## orthorhombic Bi$_{2}$Se$_{3}$ (space group Pnma), (100) slab, d$_{slab}$ = 17.5 Å
optB86b-vdW results
remark: doubtful: it includes the strain energy of another functional's geometry
surface energy: 0.28 J/m2

## Co$_{2}$NiSi$_{6}$ (space group P$\bar{3}$m1), (11$\bar{2}$0) slab, d$_{slab}$ = 3.8 Å
DFT-PBE results
mean distance to the nearest neighbour: 2.293 Å
distance between the film's outermost nuclei: 2.122 Å
shortest distance between two atoms: 2.273 Å

## ordered In$_{0.25}$Ga$_{0.25}$Al$_{0.5}$As$_{0.5}$Sb$_{0.5}$ (space group Fmm2)
PBE+D3(BJ) results
bulk modulus: 57 GPa

## Janus SnSSe (space group P3m1)
DFT (LDA) results
volume: 23.1 Å³/atom

## ordered Ge$_{0.875}$Si$_{0.125}$ (space group R3), substitutional indium on the silicon site, 1 in every 4 substituted
PET-OMAD-S (machine-learned potential) results
substitution energy: 0.06 eV

## TiPtSiGe (space group Pmn2$_{1}$), (100) slab, d$_{slab}$ = 3.6 Å
DFT-PBE results
mean distance to the nearest neighbour: 2.406 Å
distance between the film's outermost nuclei: 2.553 Å
shortest distance between two atoms: 2.330 Å

## Cu3AsSe4 (space group I-42m), Mg substituting for Cu (site 1 of 2), 1 in 12
PW91 results
density of states within about 0.4 eV of the Fermi level: 0.388 states/eV per atom

## Co2B (space group I4/mcm), (101) surface, 4.8 Å film
DFT-PBE results
mean distance to the nearest neighbour: 2.058 Å
distance between the film's outermost nuclei: 3.545 Å
shortest distance between two atoms: 2.039 Å

## Ag$_{5}$CuSn$_{2}$ (space group Pmm2), neutral oxygen in an interstitial position, pure-element reservoirs, 32-atom supercell
SevenNet-l3i5 (machine-learned potential) results
defect formation energy: -0.66 eV

## GeSb2SeTe3, neutral Te vacancy (next to 3 Ge and 3 Sb) in a sheet, 28-atom cell
DFT-PBE results
remark: doubtful
electron affinity: 4.65 eV

## Au$_{4}$N$_{3}$BrCl$_{2}$ (space group C2)
SCAN results
theoretical band gap: 0.28 eV

## ordered WSe$_{0.25}$Te$_{1.75}$ (space group Pm), neutral tungsten vacancy (site 1 of 4), 24-atom supercell
rVV10 results
mean outward shift of the defect site's first shell of neighbours: 0.027 Å
largest shift of a host atom: 0.321 Å